Simulation summary

ordered Cd0.5Zn0.5Sn0.5Ge0.5Se2 in Pm was studied in MACE-MPA-0 (machine-learned potential), where its minimum optical phonon frequency ω_min at the Γ point (imaginary modes negative) equals 44.29 cm-1.